DFT results

## MoSe1.5S0.5 (P63/mmc), random alloy
HSE06 results
energy separation between the VBM and the lowest conduction band at the K point: 1.53 eV

## Zn0.875Mg0.125GeP2 (No. 122), randomly mixed alloy
HSE06 results
band gap to the lowest conduction band at (0.5, 0.5, 0) on the Brillouin zone boundary: 2.08 eV

## Bi2Te0.733Se2.267 (No. 166), randomly mixed alloy
HSE06 results
band gap to the lowest conduction band at (0, 0, 1.5) on the Brillouin zone boundary: 1.00 eV

## Cu2ZnSiSe2S2 (No. 31), randomly mixed alloy
HSE06 results
band gap from the valence band maximum to the conduction band edge near k = (0, 0, 0.4): 2.49 eV

## Cu2ZnGeS3Se (I-42m), random alloy
HSE06 results
band gap to the lowest conduction band at (0.5, 0.5, 0) on the Brillouin zone boundary: 1.62 eV

## AlSbP (P content 10.9%) (No. 216), randomly mixed alloy
HSE06 results
bandgap Eg (VBM → CB at L): 2.00 eV

## MoSe1.857O0.143 (R3m), random alloy
HSE06 results
band gap from the valence band maximum to the conduction band edge near k = (0.33, 0.33, 0.25): 1.50 eV

## Si0.969C0.031 (Fd-3m), random alloy
HSE06 results
band gap from the valence band maximum to the conduction band edge near k = (0.72, 0, 0): 1.19 eV

## CuB(S0.375Se0.625)2 (No. 122), randomly mixed alloy
HSE06 results
band gap from the valence band maximum to the conduction band edge near k = (0.23, 0, 1): 2.69 eV
band gap from the valence band maximum to the conduction band edge near k = (0.63, 0, 0): 2.82 eV